Simulation summary

Within r2SCAN, the (1 1 0) surface of intermetallic Ti4IrRh (space group No. 123) (8.6 Å slab) is found to have an electronic density of states near the Fermi level (within about 0.2 eV) of 0.936 states/eV per atom. ScInBiO2 (space group I4mm) was studied in PBEsol, where its electronic density of states near the Fermi level (within about 0.4 eV) equals 0.217 states/eV per atom and its mixing enthalpy with respect to I4/mmm Sc2BiO2 and I4/mmm In2BiO2 equals 6.699 meV/atom. S_B in molybdenum aluminum boride MoAlB4 (space group No. 71) (site fraction 1/16) was studied in HSE06, where its energy of substitution equals 4.08 eV. K_Cs in Cs2WClBr5 (space group No. 107) (site fraction 1/8) was studied in HSE06 (remark: doubtful: it relaxed to a cell whose proportions differ from the given one's by over 8%), where its electronic density of states near the Fermi level (within about 0.4 eV) equals 0.171 states/eV per atom. Within r2SCAN, a neutral N vacancy (next to 2 Hf and 3 Zr) in Hf4Zr3N8 (space group C2/m) (30-atom cell, from the pure elements) is found to have a defect formation enthalpy ΔH_f of 3.79 eV. Within TASK, GaAlSbAs (space group No. 1) is found to have a strong-absorption onset (α = 10 μm⁻¹) of 2.585 eV, an optical reflectance for 589 nm light of 29.56 %, a n at 589 nm of 3.376, an optical extinction coefficient at a wavelength of 589 nm of 0.152, a n at 193 nm of 1.484 and an optical extinction coefficient at a wavelength of 193 nm of 2.701. Within PBEsol, ordered SrTe1.5Se1.5 (space group No. 8) (remark: doubtful) is found to have a static ε_r of 41.6. Within r2SCAN, the magnesium zirconium nitride MgZr6N (space group No. 2) is found to have an electronic density of states near the Fermi level (within about 0.4 eV) of 0.878 states/eV per atom. When undoped InGaO3 (β-Ga2O3 type, C2/m) is measured, the band gap is 3.3 eV (approximate). Hg_In in InGaO3 II (site fraction 1/8) was studied in HSE06, where its calculated widest band gap in the vicinity of the Fermi level equals 1.743 eV, its calculated energy gap between occupied and unoccupied states equals 0.000 eV, its cell spin magnetic moment equals 1 μ_B and its largest atomic spin magnetic moment equals 0.151 μ_B. CuZn2BSe4 (space group No. 5) was studied in M05, where its calculated energy band gap equals 3.06 eV. Within LDA, the (110) surface of MgZrNi2 (space group Fm-3m) (4.4 Å film) (remark: doubtful: it includes the strain energy of another functional's geometry) is found to have a surface energy of 1.64 J/m². Within HSE06, V_Nb⁰ (14-fold site) in intermetallic Ta2Nb2W7Mo (space group No. 156) (relative to the pure elements, supercell of 36 atoms) (remark: doubtful: it includes the strain energy of another functional's geometry) is found to have a defect formation enthalpy ΔH_f of 4.99 eV. double perovskite Ba2InTaO6 was studied in evGW0@r2SCAN, where its calculated widest band gap in the vicinity of the Fermi level equals 6.240 eV and its calculated energy gap between occupied and unoccupied states equals 6.240 eV. the francium potassium hydride FrK2H3 (space group No. 164) was studied in HSE06, where its calculated energy band gap equals 3.35 eV. the ruthenium nickel germanide RuNiGe4 (space group No. 140) was studied in HSE06, where its formation energy per atom equals -0.19 eV per atom. Within rVV10, V_Hf⁰ in hafnium titanium tin sulfide HfTiSnS6 (space group No. 156) (periodic cell with 36 atoms) (remark: doubtful: the moment doesn't fit the electron count, so bands are partly filled on this k-mesh) is found to have a cell spin magnetic moment of 0.667 μ_B and a largest atomic spin magnetic moment of 0.112 μ_B. Within r2SCAN, the (110) surface of Cd2OSe (space group Cmc21) (3.6 Å film) is found to have a mean nearest-neighbour (NN) spacing of 2.207 angstrom, an extent of the slab's atomic coordinates along the surface normal of 3.143 angstrom and a closest atom–atom distance of 2.089 angstrom. Within r2SCAN+rVV10, SnPb5O8 (space group P-1) (remark: doubtful) is found to have a direction-averaged hole mass m_h (harmonic mean) of 1.900 m_0. The (11-20) surface of intermetallic Sc4Au3In (space group No. 166) (7.2 Å slab) was studied in PET-MAD-S 1.6 (machine-learned potential), where its surface energy equals 1.20 J/m². Within rev-vdW-DF2, Y4AsTe3 (space group I4/mmm) is found to have an electronic density of states near the Fermi level (within about 0.2 eV) of 0.432 states/eV per atom. Al_B in Sr2Pt6BSb (space group No. 166) (site fraction 1/4) was studied in r2SCAN+SOC (remark: doubtful: it includes the strain energy of another functional's geometry), where its energy of substitution equals 0.60 eV. Within r2SCAN, the cesium copper zirconium telluride Cs2Cu2ZrTe4 (space group No. 21) is found to have an a of 6.291 angstrom, a lattice parameter b of 15.54 angstrom and a cell length c of 6.291 angstrom. V_Ta⁰ (next to 3 S and 3 Se) in Ta2Mo2S3Se5 (space group No. 156) (periodic cell with 36 atoms) was studied in HSE06, where its electronic density of states near the Fermi level (within about 0.4 eV) equals 0.237 states/eV per atom. Within r2SCAN, Sc_Al⁰ in intermetallic Sc4AgZn2Al (space group No. 166) (relative to the pure elements, supercell of 32 atoms) is found to have a defect formation enthalpy ΔH_f of 1.82 eV.